Calculated properties

baddeleyite-type HfO₂, tantalum in an interstitial position (Taᵢ), total spin moment of 1 μB in the -2 charge state and 0 μB in the -3 charge state by HISS (remark: one charge is never the lowest (negative U); the carrier changes its orbital on the way; such barriers missed their lab check, and real ones can be far lower) → classical activation energy for electron capture at charge -2, from the CC diagram 0.16 eV, Marcus-theory energy barrier to electron capture, initial charge -2 0.10 eV